amorphous Al$_{2}$O$_{3}$ surface bearing 7.2 OH groups per nm², reaction O-H* + Si(nBu)(OH)3 → O-Si(nBu)(OH)2* + H2O (Si(nBu)(OH)3 = butyltrihydroxysilane), 1.11 nm² cell, gas at 10 Pa / transition-state theory on ωB97M-V//r2SCAN+rVV10 (remark: r2SCAN+rVV10 missed its lab check on sticking probabilities; a lower path may exist; one patch of a glass that a learned potential made; the saddle covers only part of the step; the slab has a lower form; with estimated vibrations) / log10 of net reaction events per site per second at 150 °C, disregarding competing reactions: -1.8 / log10 of net reaction events per site per second at 250 °C, disregarding competing reactions: 0.9 / log10 of net reaction events per site per second at 350 °C, disregarding competing reactions: 1.4 / log10 of net reaction events per site per second at 450 °C, disregarding competing reactions: 0.6
clean TiN (100) facet, reaction InMe3 → C3H8In* + H* (by C-H scission, with the H going to the surface's N; InMe3 = trimethylindium), 1.16 nm² cell / rev-vdW-DF2//r2SCAN+rVV10 (remark: not checked against measurements) / energy of the adsorbed products relative to the separated reactants: 0.11 eV
amorphous InGaZnO4 (cooled at 3 K/ps), Ga atom (bonded to 4 O; 2.40 Å from the defect) at interstitial H (charge -1; as a hydroxyl; nearest metals Ga at 2.4 Å, In at 2.4 Å, Zn at 2.4 Å, In at 2.7 Å and Ga at 3.4 Å) / DFT (r2SCAN) (remark: such values missed their lab check; a learned potential made the glass; metals trap two of the electrons, and in HSE06 such forms are almost never as stable as charge +1; includes a lasting rearrangement of the glass) / nuclear quadrupole coupling constant C_Q of ⁷¹Ga: -24.1 MHz / electric-field-gradient (EFG) asymmetry η: 0.76
hexagonal Zr$_{5}$InPb$_{3}$ (#193), r2SCAN structure / r2SCAN + SOC + Boltzmann transport with a constant mean free path (remark: the same calculation in r2SCAN missed its lab check; so anisotropic that a polycrystal's value can lie far from the mean) / 1/(e·abs(mean R$_{H}$)) at 295 K: 2.29 ×10²² cm⁻³ / Hall-effect mobility at 295 K per nm of carrier mean free path: 1.04 cm²/Vs
O vacancy with added H near the amorphous Al$_{2}$O$_{3}$/amorphous SiO$_{2}$ interface, 1.2 Å into the amorphous Al2O3 from interface 1 / hybrid DFT (HSE06) (remark: one site in one model; this method missed its lab check) / 27Al isotropic hyperfine interaction at the main spin-bearing atom, charge state 0: 450.2 MHz
hydrogenated amorphous carbon (a-C:H) with 36% H (modelled as C96H54), one NO molecule, at one cell's lowest site, centred 2.25 Å from the nearest atom of the undisturbed glass, closest contact O to H 2.31 Å, at rest / r2SCAN+rVV10 (remark: the glass is a bond-switching model; the search can miss sites where the gas takes an electron or reacts) / maximum guest harmonic frequency in the frozen-host approximation: 1840 cm^-1 / rigid-host harmonic frequency ω of guest mode 2 (in descending order of frequency): 200 cm^-1 / harmonic vibrational frequency of the guest's 3rd highest mode with the glass atoms frozen: 170 cm^-1 / 4th highest harmonic frequency from the guest-only partial Hessian: 160 cm^-1 / 5th highest harmonic frequency from the guest-only partial Hessian: 100 cm^-1 / 6th highest harmonic frequency from the guest-only partial Hessian: 60 cm^-1
HfCl4 adsorbed on bare AlN(10-10), coverage 1.08 per nm², intact / ωB97M-V//r2SCAN+rVV10 (remark: not checked against measurements) / adsorption energy (negative if bound): -5.31 eV
C15 HfNi$_{2}$ (#227), r2SCAN structure / hybrid DFT (HSE06) / ρ₀λ product (constant mean free path approximation): 17.9 ×10⁻¹⁶ Ω m²
isolated Sc⁰–In⁰ atom pair, lowest electronic state found, head-on collision, by centre-of-mass energy / scalar-relativistic CCSD(T) (remark: not checked against measurements; less sure, as one determinant describes the pair poorly) / minimum internuclear distance at a collision energy of 3 eV: 2.034 Å
F-covered α-cristobalite SiO$_{2}$(101), 4.9 F per nm², top Si atom (originally bonded to 3 O and 1 F) carrying 1 acnac (the surface has 1 F fewer; acnac = 4-iminopent-2-en-2-olate), 1.63 nm² cell / r2SCAN+rVV10 / Si Bader charge: 3.35 e / total ligand charge by Bader partitioning: -0.77 e / outward shift of the Si atom: 0.25 Å / shortest silicon–surface bond length: 1.64 Å / number of surface bonds retained by the Si atom: 3
C (Fd-3m), interstitial Fe / r2SCAN with HSE06 band edges (remark: a lower state may be missing) / lowest stable charge state: -2 e
TiO$_{2}$ (structure type α-PbO$_{2}$) with S-for-O substitution at a level of 1 S per 8 f.u., stress-free, space group P1 / r2SCAN+rVV10 (remark: not checked against measurements; functionals give different forms of the α-PbO2-type cell; the α-PbO2-type cell's phonons weren't tested) / shortest cell length: 4.680 Å / middle lattice parameter: 4.920 Å / longest lattice parameter: 5.605 Å / volume per formula unit: 32.17 Å^3 / maximum atomic displacement from ideal positions: 0.35 Å
a-InGaZnO (In:Ga:Zn = 5:1:6), O atom (bonded to 1 In and 3 Zn; 2.57 Å from the defect) at an O vacancy (charge 0; the missing O was bonded to 2 In and 2 Zn; nearest metals In at 1.4 Å, Zn at 2.2 Å, Zn at 2.6 Å, Zn at 2.6 Å and In at 2.7 Å) / DFT (r2SCAN) (remark: not checked against measurements; a learned potential made the glass; with the core hole its sign may differ) / initial-state chemical shift of the O 1s binding energy from its mean in the defect-free film: 0.01 eV / O 1s binding energy shift in the initial-state approximation, relative to the same atom without the defect: -0.12 eV
H2O adsorbed on Co/Si-terminated CoSi(100) / optB88-vdW//rev-vdW-DF2 (remark: the same calculation in rev-vdW-DF2 missed its lab check on binding energies) / Gibbs free energy change on adsorption (harmonic) at 200 °C and 10 Pa: 0.45 eV / Gibbs free energy change on adsorption (harmonic) at 300 °C and 10 Pa: 0.67 eV / Gibbs free energy change on adsorption (harmonic) at 400 °C and 10 Pa: 0.88 eV
rutile GeO$_{2}$, Zn replacing Ge, in its lowest form at each charge / DD-r2SCAN (remark: not checked against measurements) / (-/2-) thermodynamic transition level above the valence band edge: 1.58 eV / shift per unit pressure of the (-1/-2) defect level measured from the valence band edge, E$_{T}$ − E$_{V}$: 15 meV/GPa / rate of change with pressure of E$_{C}$ − E$_{T}$ for the (-1/-2) level: 37 meV/GPa
Ru(0001)-(2×2) with 0.25 ML of O in hcp sites, Si atom (in C3H9Si; bonded to 3 C, and to O of the surface) of reacted SiMe3Cl (split into C3H9Si (on O) and Cl (on Ru)), coverage 0.99 per nm² / r2SCAN ΔSCF on r2SCAN+rVV10 geometries (remark: its lab check passed, but had no case like this; other products may be lower) / Fermi-referenced Si 2p3/2 XPS binding energy calibrated to a single measured peak: 100.40 eV